1. α-cristobalite SiO2(101) with 4.9 single silanols per nm², band of the symmetric Ge-O stretch of OH bonded to Ge (one mode per cell) at the reacting site before the step Ge-O-H* + Hf(NMe2)4 → Ge-O-Hf(NMe2)3* + HNMe2 (earlier: GeCl4 binds at O-H and loses Cl as HCl, then H2O replaces the grafted group's Cl with OH, releasing HCl (three times)), 1.6 nm² cell: PBEsol avg. bond length (stretching bonds) 1.773 Å
2. m-hafnium oxide, Ta_Hf–Sr_Hf complex, charge -2, spin 1/2, about C1 symmetry, nucleus: O with 1 Hf at 1.98 Å, 1 Ta at 2.00 Å and 1 Sr at 2.43 Å, 2.0 Å from the atom with the most spin: DD-PBE0 on HSE06 geometries isotropic part of the ¹⁷O hyperfine tensor 5.36 MHz, anisotropic part b of the ¹⁷O hyperfine interaction (A∥ = a_iso + 2b) -3.69 MHz, Voronoi spin population of the atom 0.041 electrons